First-principles data

r2SCAN+rVV10 predicts that TlBaPSe4 [P21/m, No. 11] has a mh* along b of 0.31 m0, a m* of holes at 8° from the a-axis of 3.3 m0 and a m* of holes at 8° from the normal to (001) of 9.8 m0.